## wurtzite BeS, at 4 GPa
PET-OMat-S (machine-learned potential) results
volume: 14.0 Å³/atom